{"formula": "C22H30N12NiO8", "sg": "P-1", "xc": "r²SCAN+rVV10 shifted to the HSE06 gap", "n (λ = 589 nm, E at 33° to b)": 1.62, "n(589 nm) nearly ⊥ bc": 1.74, "n at 589 nm along the indicatrix axis 24° from the crystallographic c axis": 1.83}
{"formula": "C5H5Br3GaN", "sg": "P21/c", "xc": "r²SCAN+rVV10 shifted to the HSE06 gap", "n at 589 nm along the indicatrix axis 14° from the crystallographic c axis": 1.69, "refractive index along the b axis at 589 nm": 1.80, "index of refraction at 41° to the a-axis for a wavelength of 589 nm": 1.87}
{"formula": "Na4Cd3PuO8", "sg": "R-3m", "xc": "r²SCAN shifted to the HSE06 gap", "n_o(589 nm)": 2.22, "real part of the refractive index for E ∥ c at 589 nm": 2.02}
{"formula": "ZrMo2O8", "sg": "P-31c", "xc": "r²SCAN+rVV10 shifted to the HSE06 gap", "n_o(589 nm)": 2.09, "real part of the refractive index for E ∥ c at 589 nm": 2.14}
{"formula": "BaSrBiSbO6", "sg": "R3", "xc": "r²SCAN shifted to the HSE06 gap", "n_o(589 nm)": 2.22, "real part of the refractive index for E ∥ c at 589 nm": 2.16}
{"formula": "Sr2ZnO3", "sg": "Immm", "xc": "r²SCAN shifted to the HSE06 gap", "real part of the refractive index for E ∥ a at 589 nm": 1.94, "refractive index along the b axis at 589 nm": 2.02, "real part of the refractive index for E ∥ c at 589 nm": 2.05}
{"formula": "orthorhombic bismuth metasilicate", "sg": "Cmc21", "xc": "r²SCAN shifted to the HSE06 gap + spin-orbit coupling", "real part of the refractive index for E ∥ a at 589 nm": 2.16, "refractive index along the b axis at 589 nm": 2.24, "real part of the refractive index for E ∥ c at 589 nm": 2.26}
{"formula": "C16H19IO3S", "sg": "P-1", "xc": "r²SCAN+rVV10 shifted to the HSE06 gap", "n (λ = 589 nm, E at 36° to b)": 1.63, "index of refraction at 51° to the a-axis for a wavelength of 589 nm": 1.84, "n at 589 nm along the indicatrix axis 37° from the crystallographic c axis": 1.97}
{"formula": "Rb2HgPdBr6", "sg": "I4/mmm", "xc": "r²SCAN+rVV10 shifted to the HSE06 gap", "n_o(589 nm)": 3.42, "real part of the refractive index for E ∥ c at 589 nm": 2.04}
{"formula": "Na2CdMoF8", "sg": "C2/m", "xc": "r²SCAN+U shifted to the HSE06 gap", "index of refraction at 19° to the a-axis for a wavelength of 589 nm": 1.49, "n at 589 nm along the indicatrix axis 20° from the crystallographic c axis": 1.54, "refractive index along the b axis at 589 nm": 1.56}
{"formula": "UBr2Cl", "sg": "Cmcm", "xc": "r²SCAN+rVV10 shifted to the HSE06 gap", "real part of the refractive index for E ∥ a at 589 nm": 3.03, "refractive index along the b axis at 589 nm": 2.01, "real part of the refractive index for E ∥ c at 589 nm": 2.22}
{"formula": "LaEuAl3O7", "sg": "P21", "xc": "r²SCAN shifted to the HSE06 gap", "real part of the refractive index for E ∥ a at 589 nm": 1.82, "refractive index along the b axis at 589 nm": 1.85, "real part of the refractive index for E ∥ c at 589 nm": 1.88}